With PBE, we obtain for the (101) surface plane of CuRh2 (space group I4/mcm, tetragonal) (9.1-Å-thick slab) an average nearest-neighbor distance ⟨dNN⟩ of 2.486 angstrom, a z_max − z_min of the slab's atomic positions of 8.335 angstrom and a minimum interatomic distance of 2.401 angstrom.
With r2SCAN, we obtain for the (010) surface of NiCu2 (space group Immm) (3.5 Å film) an average nearest-neighbor distance ⟨dNN⟩ of 2.416 angstrom, a z_max − z_min of the slab's atomic positions of 1.793 angstrom and a minimum interatomic distance of 2.416 angstrom.
Calculations on an atomically thin sheet of BiSb3Se3Te3 (space group Cm, monoclinic) (1 ML) with PBE+D3(BJ) yield an average nearest-neighbor distance ⟨dNN⟩ of 2.881 angstrom, a height difference Δz between the highest and lowest atoms of 7.616 angstrom, a cell parameter a of 4.150 angstrom and a unit cell dimension b of 7.148 angstrom.
Calculations on a (110) surface slab of HfC (t ≈ 10 Å, outermost Hf atoms replaced with Ti) with PBE yield an average nearest-neighbor distance ⟨dNN⟩ of 2.179 angstrom, a height difference Δz between the highest and lowest atoms of 7.985 angstrom and a minimum distance d_min from a substitution site to any atom in the rest of the slab of 2.074 angstrom.
With PBEsol, we obtain for a (11-20) film of CoPdNi (about 8 Å thick, with Pt for the outermost Pd) an average nearest-neighbor distance ⟨dNN⟩ of 2.404 angstrom, a height difference Δz between the highest and lowest atoms of 6.655 angstrom and a minimum distance d_min from a substitution site to any atom in the rest of the slab of 2.581 angstrom.
With PBEsol, we obtain for the (11-20) surface of AgAlO2 (space group P63/mmc) (4.3 Å film) an average nearest-neighbor distance ⟨dNN⟩ of 1.866 angstrom, a z_max − z_min of the slab's atomic positions of 2.968 angstrom and a minimum interatomic distance of 1.759 angstrom.
Calculations on the (010) surface of Ti3MoN2 (space group Imm2) (6.2 Å film) with r2SCAN yield an average nearest-neighbor distance ⟨dNN⟩ of 2.014 angstrom, a z_max − z_min of the slab's atomic positions of 4.403 angstrom and a minimum interatomic distance of 1.945 angstrom.
With PBEsol, we obtain for the (11-20) surface plane of TaNaO3 (space group R3c, rhombohedral) (5.5-Å-thick slab) an average nearest-neighbor distance ⟨dNN⟩ of 1.975 angstrom, a z_max − z_min of the slab's atomic positions of 4.256 angstrom and a minimum interatomic distance of 1.795 angstrom.
With PBE, we obtain for the (100) surface plane of Cu2CeGe2 (space group I4/mmm, tetragonal) (4.2-Å-thick slab) an average nearest-neighbor distance ⟨dNN⟩ of 2.556 angstrom and a minimum interatomic distance of 2.436 angstrom.
With PBE+D3(BJ), we obtain for an atomically thin sheet of GaInSe2 (space group P-3m1, trigonal) (3-layer) an average nearest-neighbor distance ⟨dNN⟩ of 2.572 angstrom, a height difference Δz between the highest and lowest atoms of 21.54 angstrom and an average spacing between neighboring layers of 8.208 angstrom.
With r2SCAN, we obtain for the (010) surface plane of CuMg2 (space group Fddd, orthorhombic) (4.5-Å-thick slab) an average nearest-neighbor distance ⟨dNN⟩ of 2.526 angstrom, a z_max − z_min of the slab's atomic positions of 3.409 angstrom and a minimum interatomic distance of 2.378 angstrom.
With PBE, we obtain for the (11-20) surface plane of GaInSb2 (space group P3m1, trigonal) (4.5-Å-thick slab) an average nearest-neighbor distance ⟨dNN⟩ of 2.691 angstrom, a z_max − z_min of the slab's atomic positions of 3.057 angstrom and a minimum interatomic distance of 2.646 angstrom.
Calculations on the (100) surface plane of WTaGe4 (space group Cmmm, orthorhombic) (4.7-Å-thick slab) with PBEsol yield an average nearest-neighbor distance ⟨dNN⟩ of 2.634 angstrom, a z_max − z_min of the slab's atomic positions of 2.907 angstrom and a minimum interatomic distance of 2.623 angstrom.
With PBEsol, we obtain for the (10-10) surface plane of GeTe (space group P6_3/mmc, hexagonal) (11.0-Å-thick slab) an average nearest-neighbor distance ⟨dNN⟩ of 2.866 angstrom, a z_max − z_min of the slab's atomic positions of 9.357 angstrom and a minimum interatomic distance of 2.817 angstrom.
Calculations on an atomically thin sheet of ZrHfS4 (space group C2/m, monoclinic) (1 ML) with PBE+D3(BJ) yield an average nearest-neighbor distance ⟨dNN⟩ of 2.544 angstrom, a height difference Δz between the highest and lowest atoms of 2.919 angstrom, a cell parameter a of 3.629 angstrom and a unit cell dimension b of 6.283 angstrom.
With PBEsol, we obtain for the (110) surface plane of ZnAgTi2 (space group P4/mmm, tetragonal) (6.0-Å-thick slab) an average nearest-neighbor distance ⟨dNN⟩ of 2.708 angstrom, a z_max − z_min of the slab's atomic positions of 4.001 angstrom and a minimum interatomic distance of 2.667 angstrom.
With PBE+D3(BJ), we obtain for an atomically thin sheet of VHfSe4 (space group C2/m, monoclinic) (1 ML) an average nearest-neighbor distance ⟨dNN⟩ of 2.556 angstrom, a height difference Δz between the highest and lowest atoms of 3.245 angstrom, a cell parameter a of 3.535 angstrom and a unit cell dimension b of 6.138 angstrom.
With PBEsol, we obtain for the (111) surface of L12 Ni3Fe (space group Pm-3m) (4.0 Å film) an average nearest-neighbor distance ⟨dNN⟩ of 2.385 angstrom, a z_max − z_min of the slab's atomic positions of 1.951 angstrom and a minimum interatomic distance of 2.385 angstrom.
With PBE, we obtain for the (110) surface of ScBN2 (space group C2/m) (7.8 Å film) an average nearest-neighbor distance ⟨dNN⟩ of 1.593 angstrom, a z_max − z_min of the slab's atomic positions of 8.082 angstrom and a minimum interatomic distance of 1.328 angstrom.
With PBE, we obtain for the (001) surface plane of AuSb2 (space group Pa-3, cubic) (13.6-Å-thick slab) an average nearest-neighbor distance ⟨dNN⟩ of 2.767 angstrom, a z_max − z_min of the slab's atomic positions of 11.63 angstrom and a minimum interatomic distance of 2.741 angstrom.
With PBE+D3(BJ), we obtain for an atomically thin sheet of Mo4S3Te5 (space group Pm, monoclinic) (1 ML) an average nearest-neighbor distance ⟨dNN⟩ of 2.562 angstrom, a height difference Δz between the highest and lowest atoms of 10.57 angstrom, a cell parameter a of 3.308 angstrom and a unit cell dimension b of 6.009 angstrom.
Calculations on the (110) surface plane of Ta2O5 (space group Cmmm, orthorhombic) (11.1-Å-thick slab) with PBEsol yield an average nearest-neighbor distance ⟨dNN⟩ of 1.895 angstrom and a z_max − z_min of the slab's atomic positions of 9.509 angstrom.
Calculations on the (001) surface plane of monoclinic TaLaO4 (7.6-Å-thick slab) with PBEsol yield an average nearest-neighbor distance ⟨dNN⟩ of 1.978 angstrom, a z_max − z_min of the slab's atomic positions of 6.932 angstrom and a minimum interatomic distance of 1.840 angstrom.
With PBEsol, we obtain for the (11-20) surface plane of AlInAsSb (space group P3m1, trigonal) (8.6-Å-thick slab) an average nearest-neighbor distance ⟨dNN⟩ of 2.538 angstrom, a z_max − z_min of the slab's atomic positions of 7.124 angstrom and a minimum interatomic distance of 2.412 angstrom.